According to r2SCAN+rVV10, a single Si adatom on Si(100)-(2×1), with one Cl on each dimer atom (remark: this method missed its lab check on barriers; a lower site may have been missed; the adatom is metastable, as it's lower once it enters or rearranges the surface; it may sink or react before it hops; may depend on the cell and k-mesh; assumes that the spin changes freely along the path) has a hopping diffusion barrier E_hop along the next-easiest direction after the easiest of 1.515 eV.